Computed values

According to r2SCAN, ordered MnSe0.5S0.5 in P4mm has a magnetization M of 0.00 μB per atom.
According to r2SCAN, KPb2Ta3O10 in P1 has a magnetization M of 0.00 μB per atom.
At the r2SCAN level, PrPt3Cd5 in Amm2 (remark: 4f moments left out) shows a magnetization M of 0.00 μB per atom.
At the r2SCAN level, RbAgHgTe2 in I-4m2 shows a magnetization M of 0.00 μB per atom.
According to HSE06, Li7Si2 in P-3m1 has a magnetization M of 0.00 μB per atom.
At the r2SCAN level, zinc-blende CoO shows a magnetization M of 0.00 μB per atom.
At the HSE06+D3 level, Hg3C2H2 in I213 shows a magnetization M of 0.00 μB per atom.
According to r²SCAN+rVV10, Hf2PS2 in P6_3/mmc has a magnetization M of 0.00 μB per atom.